Simulation summary

Task: estimate the DFT (PBEsol) result for a neutral Pt-on-Cu antisite (site 1 of 3) in Pt$_6$Cu$_5$As [Immm, no. 71] (supercell size: 36 atoms, reference: pure elements).
Answer: E$_f$ 0.25 eV

Q: What does r2SCAN meta-GGA give for a neutral N-on-P antisite (next to 4 Ga) in Ga$_3$Al$_2$N$_2$P$_3$ [I$\bar{4}$m2, no. 119] (supercell size: 50 atoms, reference: pure elements)?
A: The E$_f$ is -0.07 eV.

Task: estimate the DFT (PBEsol) result for a neutral Nb-on-W antisite (site 2 of 3) in NbW$_7$ [R$\bar{3}$m, no. 166] (in the niobium-rich limit, using a cell of 32 atoms).
Answer: E$_f$ -0.28 eV

Q: What does r²SCAN+SOC give for a neutral B-on-Pd antisite in MgRh$_2$PdB [P4/mmm, no. 123] (supercell size: 30 atoms, reference: pure elements) (remark: doubtful: it includes the strain energy of another functional's geometry)?
A: The E$_f$ is 0.22 eV.

Task: estimate the PET-OMat-S (machine-learned potential) result for a neutral Mg-on-Zn antisite (site 2 of 3) in ordered Mg$_{0.5}$Zn$_{0.5}$Se [Cm, no. 8] (supercell size: 24 atoms, reference: pure elements).
Answer: E$_f$ -1.09 eV

Q: What does r2SCAN meta-GGA give for a neutral C-on-Si antisite (site 4 of 4) in TiSi$_4$C$_5$ [Cm, no. 8] (supercell size: 30 atoms, reference: pure elements)?
A: The E$_f$ is 4.13 eV.

Q: What does DFT (PBEsol) give for a neutral Sb-on-Cu antisite in Gd$_3$Cu$_3$Sb$_4$ [I$\bar{4}$3d, no. 220] (supercell size: 40 atoms, reference: pure elements) (remark: doubtful)?
A: The E$_f$ is 2.82 eV.

Q: What does DFT (PBEsol) give for a neutral vacant Ti site in TiS$_2$ [I4/m, no. 87] (in the sulfur-rich limit, using a cell of 36 atoms)?
A: The E$_f$ is 1.88 eV.